Simulation summary

When Cr2Ti3CN4 in R3m is calculated with r2SCAN meta-GGA, the unit cell dimension a is 2.999 angstrom and the cell parameter along the c axis is 36.08 angstrom.